Simulation summary

Ga2Al3As5 in C2 / DFT (r2SCAN) / G_Hill: 45.97 GPa / Young's modulus (Voigt–Reuss–Hill average): 114.5 GPa / Poisson's ratio ν_H in the Hill approximation: 0.246 / Vickers hardness (empirical model): 6.941 GPa / polycrystalline longitudinal sound velocity: 5.612 km/s
Ta2NbV2 in Amm2 / PET-MAD-S 1.6 (machine-learned potential) / G_Hill: 36.43 GPa / Young's modulus (Voigt–Reuss–Hill average): 100.8 GPa / max. Γ phonon freq. (computed cell): 243.8 cm⁻¹ / alloy formation enthalpy from the I4/mmm parent compounds Ta3V2 and Nb3V2: 2.115 meV/atom / Poisson's ratio ν_H in the Hill approximation: 0.384 / polycrystalline longitudinal sound velocity: 4.141 km/s
Ag3VTe4 in P-43m / DFT (r2SCAN) / formation energy: -0.21 eV per atom
ordered PSeBr0.75Cl0.25 in Cm, #8 / PBEsol+D3(BJ) (remark: doubtful: it includes the strain energy of another functional's geometry) / formation energy: -0.22 eV per atom
FeAu5 in Cmmm, #65 / DFT (LDA) / electronic DOS in a window of about ±0.2 eV centered on the Fermi energy: 1.049 states/eV per atom / DOS spin polarization near E_F: -70.94 % / largest atomic spin magnetic moment: 3.005 μ_B
Ta2Zr5 in I4/mmm, #139 / HISS / cell volume per atom: 22.1 A^3/atom
In2Ga3AlP6 in P3m1, #156 / GFN1-xTB (tight binding) / bulk modulus K: 71 GPa
cubic BaFeO3 in Pm-3m, #221 / DFT (r2SCAN) / electronic DOS in a window of about ±0.4 eV centered on the Fermi energy: 0.158 states/eV per atom / largest atomic spin magnetic moment: 3.405 μ_B
InAl2 in R-3m, #166 / hybrid DFT (HSE06) / single-crystal elastic constant C33: 67.25 GPa / single-crystal elastic constant C44: 6.98 GPa / Poisson's ratio ν_H in the Hill approximation: 0.390 / polycrystalline longitudinal sound velocity: 3.863 km/s / polycrystalline transverse sound velocity: 1.639 km/s / Debye temperature from elastic constants: 193.1 K
Al6AsN5 in P31m / DFT (r2SCAN) / formation energy: -1.29 eV per atom
ordered AuInSe1.5S0.5 in Pm, #6 / HSE06+D3 / calculated band-gap energy: 2.24 eV
Nb4MoAl in P4/mmm, #123 / hybrid DFT (HSE06) / formation energy: -0.15 eV per atom